Simulation summary

MgHf2 (space group R-3m) by GGA-PBEsol => C33 161.6 GPa, C44 49.24 GPa, max. Γ phonon freq. (computed cell) 240.7 cm⁻¹, Poisson's ratio (Hill) 0.229, polycrystalline longitudinal elastic wave velocity v_l 3.987 km s⁻¹, transverse wave speed c_T in a polycrystalline solid 2.364 km s⁻¹
Zn2Cd2S2SeTe (space group C2), 1 + 1 superlattice by HSE => theoretical VBM–CBM gap 2.00 eV
CaPbTl2Se2Br2 (space group R3m), m/n superlattice, m = 1, n = 1 by MVS => direction-averaged hole mass m_h (harmonic mean) 0.401 m_0
RhAl4 (space group I4/m) by DFT-LDA => theoretical VBM–CBM gap 0.00 eV
TiRhNi4 (space group F-43m) by WC => enthalpy of formation -0.28 eV/atom
RuIn2 (space group P4/mmm) by v2-sregTM => theoretical VBM–CBM gap 0.00 eV
TiGeO4 (space group I4_1/a) by WC (remark: doubtful) => effective mass of electrons 2.91 m_0
WB2 (space group R-3m) by rSCAN => density of states within about 0.4 eV of the Fermi energy 0.268 states/eV per atom
Li3AgH4Se2S2 (space group P1), 1 + 1 superlattice by GGA-PBEsol => V/N 16.7 Å³ per atom
Nb6AlSb (space group F4132), 2 + 2 superlattice by GGA-PBEsol => V/N 17.5 Å³ per atom
Cs3Ag2I (space group P4/mmm) by MS0 (remark: doubtful: it includes the strain energy of another functional's geometry) => enthalpy of formation -0.50 eV/atom
CdZn5Se6 (space group R3) by r²SCAN => enthalpy of formation -0.82 eV/atom
In2N (space group P6_3mc) by LAK => theoretical VBM–CBM gap 0.00 eV
FeB-type ZrSi by PET-MAD-S 1.6 (machine-learned potential) => enthalpy of formation -1.00 eV/atom [observed: formation enthalpy = -37 kcal/mol (FeB type, 298 K)]
MnFeNi4GaSi (space group P4/mmm), 1 + 1 superlattice by DFT-LDA => density of states within about 0.4 eV of the Fermi energy 0.747 states/eV per atom, spin polarization ratio near the Fermi energy -40.08 %, highest spin moment of any atom 3.424 μ_B
ZnSiAsP (space group I212121), 1 + 1 superlattice by HSE => enthalpy of formation -0.33 eV/atom
ordered Ba0.5Sr0.5Ag2Pd (space group C2/m), m/n superlattice, m = 2, n = 2 by GGA-PBEsol => theoretical VBM–CBM gap 0.00 eV
MgHfZrPd (space group P4mm) by r²SCAN => enthalpy of formation -0.42 eV/atom
Pt3PdCoNiSi3Ge3 (space group P1), 2 + 2 superlattice by GGA-PBEsol => enthalpy of formation -0.48 eV/atom
MnSeTe, 2D sheet, 2L, parallel orientation, Se eclipsing Se by mTASK => density of states within about 0.2 eV of the Fermi energy 0.387 states/eV per atom, spin polarization ratio near the Fermi energy 75.35 %, highest spin moment of any atom 3.999 μ_B
Ni2Sn2Al (space group P-3m1) by r²SCAN => D_calc 7.657 g/cm³, average nearest-neighbour interatomic distance 2.590 Å, a-axis lattice constant 4.240 Å, lattice constant c 5.317 Å, average bond length from Sn to its 11 closest atoms 2.848 Å
LaAlTe2 (space group Pm) by TPSSh => V/N 29.1 Å³ per atom
VFe2Ni2 (space group C2/m) by GGA-PBEsol (remark: not the ground state; doubtful) => density of states within about 0.4 eV of the Fermi energy 1.237 states/eV per atom, spin polarization ratio near the Fermi energy -17.14 %, highest spin moment of any atom 1.946 μ_B
Ba2Sr2AgAuO4F2 (space group Cm), 2 + 2 superlattice by r²SCAN => effective mass of electrons 0.95 m_0
L12 PtNi3 by OFR2 (remark: doubtful: it includes the strain energy of another functional's geometry) => enthalpy of formation -0.07 eV/atom
LaRhPdSbAs (space group P4/nmm) by r²SCAN => density of states within about 0.4 eV of the Fermi energy 0.418 states/eV per atom
Be4IrAl (space group F-43m) by LMBJ => effective mass of electrons 0.21 m_0
Nb2NiPtGe2 (space group P2_1/c), m/n superlattice, m = 2, n = 2 by PET-OMat-S (machine-learned potential) => V/N 15.4 Å³ per atom
CoNiCuSn (space group Pm), 2 + 2 superlattice by SOGGA => theoretical VBM–CBM gap 0.00 eV
V6RhGa (space group Pm-3) by LDA (VWN) => density of states within about 0.4 eV of the Fermi energy 1.151 states/eV per atom
LiHg2InS4 (space group I-4) by AM05 => direction-averaged hole mass m_h (harmonic mean) 0.378 m_0
ZrIr2Si (space group Cmcm) by PET-OMAD-S (machine-learned potential) => V/N 15.2 Å³ per atom